[r2SCAN] B2 PdAl, Sn_Pd center, 1/16 substitution: density of states within about 0.4 eV of the Fermi level = 0.271 states/eV per atom
[HISS+SOC] Ca2PtO4 (space group No. 55), (100) surface, 8.6 Å thick film: computed band gap = 2.0 eV
[HSE06] SrLaY2Co (space group No. 123), neutral V_Sr center, 30-atom host supercell, chemical potentials taken from the elemental phases (remark: doubtful: it includes the strain energy of another functional's geometry): defect formation energy = 1.1 eV
[MACE-MPA-0 (machine-learned potential)] RhNi4Cu15 (space group No. 123): energy of formation = 0.0 eV per atom
[r2SCAN] MgAu8Al2 (space group No. 2): lattice constant a = 4.859 Å, lattice constant b = 6.027 Å, lattice constant c = 7.443 Å
[HSE06] YTi6Sn4 (space group No. 166), (10-11) surface, 4.8 Å thick film: work function = 4.1 eV
[PET-OMat-S (machine-learned potential)] Pt7Sn3 (space group No. 12): volume = 17 Å³ per atom
[PBEsol] Ru4CoNi2 (space group Fmm2): density of states within about 0.4 eV of the Fermi level = 1.339 states/eV per atom, spin polarisation near the Fermi level = -1.04 %, largest spin moment on one atom = 0.558 μB
[r2SCAN] Y3InS (space group Cmcm), Se substituting for S, 1 in 6: substitution energy = 0.8 eV
[r2SCAN] MgScIrNi (space group No. 216), (110) surface, 11.0 Å thick film: work function = 4.0 eV
[HISS] Sc2ZnN (space group No. 63), (001) surface, 6.6 Å thick film (remark: doubtful: it includes the strain energy of another functional's geometry): surface energy = 1.5 J/m²
[r2SCAN+D3(BJ)] PbMn2I6 (space group No. 12): volume = 37 Å³ per atom
[PBEsol] K3H2F (space group Immm): shear modulus (Hill average) = 13.21 GPa, Young's modulus (Hill average) = 32.28 GPa, Poisson's ratio (Hill average) = 0.222, longitudinal speed of sound in a polycrystal = 4.458 km/s, transverse speed of sound in a polycrystal = 2.666 km/s, elastic Debye temperature = 320.4 K
[LDA] Sc4PS4 (space group No. 87), (110) surface, 5.8 Å thick film (remark: doubtful: it includes the strain energy of another functional's geometry): surface energy = 1.4 J/m²
[r2SCAN] ordered In0.6Al0.4P0.4As0.6 (space group No. 44), (100) surface, 6.2 Å thick film: ionization potential = 5.3 eV
[rVV10] MoI3 (space group Pmmn), neutral Mo-on-I antisite (site 2 of 4), 32-atom cell (remark: doubtful): net spin moment of the cell = 1 μB, largest spin moment on one atom = 1.845 μB
[r2SCAN] ScTaAu8 (space group P4/m): volume = 17 Å³ per atom
[HSE12s+SOC] ordered In0.5Ga0.5AlO3 (space group No. 15), (001) surface, 10.4 Å thick film: ionization potential = 8.2 eV
[SevenNet-l3i5 (machine-learned potential)] ordered Zr0.5Ti0.5Zn2 (space group No. 216), neutral Ti_Zr center, 24-atom host supercell, chemical potentials taken from the elemental phases: defect formation energy = 0.3 eV
[r2SCAN] chalcopyrite BeGeN2, (110) surface, 5.9 Å thick film: electron affinity = 3.7 eV
[rev-vdW-DF2] ordered Hf0.5Ti0.5As0.5P0.5 (space group No. 164), (11-20) surface, 5.4 Å thick film: computed band gap = 0.0 eV
[r2SCAN] NbRhCoGa (space group No. 216), Zn_Ga center, 1/8 substitution: lattice constant a = 6.095 Å, mean distance from the doped site to its 8 nearest neighbours = 2.648 Å, change in volume per atom = -0.229 %
[HSE06] MnZn2N3 (space group No. 36), (100) surface, 9.4 Å thick film (remark: not the ground state; doubtful: it includes the strain energy of another functional's geometry): surface energy = 1.1 J/m²
[HSE12] KAcSeTe (space group No. 160): computed smallest direct gap = 3.434 eV